DFT-r2SCAN run on Sr2BiTaO6 (P21/c) finished: average of the 6 shortest interatomic distances from the Sr site = 2.595 Å
DFT-PBE run on BeS4Sr (P2_1/c) finished: average of the 6 shortest interatomic distances from the Sr site = 2.988 Å